With r²SCAN+D4, we obtain for rhombohedral silver iodate (AgIO<sub>3</sub>) (R3m, #160) a formation energy of -0.29 eV/atom. Measurements on AgIO3 (Pca21) find a formation enthalpy of -42.02 kcal/mol (298 K).

Calculations on Rh4CuAl5 (P4/mmm) with DFT (PBEsol) yield a formation energy of -0.92 eV/atom.

Calculations on monoclinic Pt<sub>5</sub>Li (C2/m, #12) with DFT (PBEsol) yield a formation energy of -0.24 eV/atom.

Calculations on monoclinic Cs<sub>3</sub>RbAg<sub>2</sub>P<sub>2</sub> (Pm, #6) with SevenNet-l3i5 (machine-learned potential) yield a formation energy of -0.32 eV/atom.